In-for-Si substitution at plane 2, site 2 (4-fold coordinated by Si) in a-Ti0.33Si0.67-on-Si contact sample 4 by r2SCAN (our DFT code, on VASP's structure, k points: 4, spin orbit: False) -> segregation energy E_seg from the bulk -0.77 eV, change in electron Schottky barrier height 0.213 eV
B-for-Si substitution at plane 2, site 1 (4-fold coordinated by Si) in a-Ti0.50Si0.50-on-Si contact sample 23 by a tunnelling model on HSE06 + SOC -> log₁₀ of contact resistivity ρ_c in Ω-cm² -8.90
Si0.5Ge0.5 contacted by amorphous Ti0.50(Si,Ge)0.50 (sample 13) with Ga in place of Ge at site 3 of plane 5 (neighboring atoms: 1 Ge, 3 Si) by r2SCAN (VASP, relaxed, k points: 4) -> segregation energy E_seg from the bulk -0.09 eV, change in electron Schottky barrier height 0.615 eV, volume change on adding the dopant -1.95 Å^3
phosphorus dopant replacing silicon at film site 12, next to 4 Ti and 4 Si atoms, in sample 1 of an amorphous Ti0.33Si0.67 contact to silicon by HSE06 + SOC -> segregation energy E_seg from the bulk -0.75 eV, change in electron Schottky barrier height 0.055 eV
Sb-for-Si substitution at plane 4, site 1 (4-fold coordinated by Si) in a-Pt0.50Si0.50-on-Si contact sample 1 by HSE06 + SOC -> segregation energy E_seg from the bulk -0.73 eV, change in electron Schottky barrier height -1.204 eV
B migration along Si²⁺-O-Si⁴⁺ at the Si(001)/SiO2 interface in charge state +1 (model B, across site 20, Si-O-Si angle 149°) by HSE06 -> migration barrier 0.86 eV
Cu Σ9(114) GB with interstitial S (site 1) and substitutional C (large-volume site) by r2SCAN -> segregation energy normalised per defect -0.15 eV, grain boundary energy 0.56 J m-2, excess volume 0.934 Å, specific resistance γ_R 0.813 fΩ m²
S hop in model B, entry 45 (Si(001)/SiO2 interface, path Si(0)-Si(+2)-Ge with substitutional Ge_O, r(Si-Si) = 2.33 Å, θ(Si-O-Si) = 149°) at ε = -1.0% by PET-MAD (a learned potential) -> E_form vs. the atom in crystalline Si -0.87 eV
B hopping along Si²⁺-O-Ge(for Si⁴⁺) at a Si(001)/SiO2 interface, model B (across 21: Si-O-Si 150°) at -1.2% strain by HSE06 (VASP, on relaxed structures, arrangements: 3, test path: True) -> migration barrier 0 eV
O on Pd(111) under +1.5% strain by RPA (VASP, free layers: 2, layers: 4) -> E_ad of O at 1/4 ML coverage -1.36 eV, E_ads(O) from 1/4 to 1/2 ML -0.77 eV
Σ3 (112) twin boundary in tungsten with silicon replacing the host atom at the crowded site by r2SCAN (our DFT code, on a learned potential's structure, grain ang: 16, mesh ang: 40, relaxed ang: 10) -> segregation energy normalised per defect -0.4 eV, grain boundary energy 0.33 J m-2
Σ11(113) GB in Rh with interstitial B at site 1 by r2SCAN (CP2K, on a learned potential's structure, mesh ang: 40, transmission mesh ang: 220) -> specific resistance γ_R 0.348 fΩ m²
Si hopping along O-Si⁴⁺-O at a Si(110)/SiO2 interface, model E (around 6: Si-O-Si 128° and 124°) by r2SCAN (VASP, on a learned potential's structure, mesh: 2) -> ΔE of the hop -1.99 eV
substitutional S on Si site 1 of plane 3, with 4 Si nearest neighbors, in wide sample 7 of an amorphous Ti0.50Si0.50 contact to Si by HSE06 + SOC -> segregation energy E_seg from the bulk -1.96 eV, change in electron Schottky barrier height -0.235 eV
oxygen adsorbed on Th(111) by the mean of r2SCAN and BEEF-vdW -> E_ad of O at 1/4 ML coverage -5.42 eV, E_ads(O) from 1/4 to 1/2 ML -5.37 eV, differential E_ad of O (θ from 1/2 to 1 ML) -5.38 eV, work-function change Δφ at 1/4 monolayer 0.00 eV, ν(O–surface) at 1/4 ML coverage 350 cm-1, layer inversion energy for the two outermost layers under adsorbed oxygen 0.00 eV/atom
insertion of Al(SiH3) into the H3Si–SiH2Cl bond by MP2 (Psi4) -> E(TS) − E(separated reactants) for insertion 1.91 kJ mol⁻¹
Σ3 CSL twist boundary on the (110) plane of Mo by r2SCAN (our DFT code, on a learned potential's structure, mesh ang: 45.5) -> grain boundary energy 0.7 J m-2
O_ads on Pt(111) covered with one monolayer of Rh and then dosed with 30 L of O2 at 400 K by BEEF-vdW (VASP) -> incremental adsorption energy per atom for the last O atoms -1.44 eV, average adsorption energy per O atom -2.03 eV
O* on +1%-strained Cu_ML/Rh/Cu(111) by RPA (VASP, free layers: 2, k points: 12, layers: 4) -> E_ad of O at 1/4 ML coverage -1.95 eV, E_ads(O) from 1/4 to 1/2 ML -0.28 eV
P hopping along O-Ge(for Si⁴⁺)-O at a Si(001)/SiO2 interface, model A (around 28: Si-O-Si 148° and 148°) by HSE06 -> ΔE of the hop 0.03 eV, migration barrier 1.62 eV
O on Re(0001) under +5% strain by r2SCAN (VASP, cutoff ev: 550, free layers: 3, k points: 16, layers: 7) -> E_ad of O at 1/4 ML coverage -4.07 eV, E_ads(O) from 1/4 to 1/2 ML -3.90 eV, differential E_ad of O (θ from 1/2 to 1 ML) -3.37 eV
O-covered Cr–V–Cr(110) surface under a strain of +3% by r2SCAN (our DFT code, four layers) -> differential E_ad of O (θ from 1/2 to 1 ML) -3.16 eV
insertion of AlH into the H3CH2Si–OH bond by MP2 (PySCF) -> E(TS) − E(separated reactants) for insertion 15.73 kJ mol⁻¹
As-for-Si substitution at plane 2, site 4 (4-fold coordinated by Si) in a-Mo0.33Si0.67-on-Si contact sample 2 by a tunnelling model on HSE06 + SOC -> log₁₀ of contact resistivity ρ_c in Ω-cm² -9.01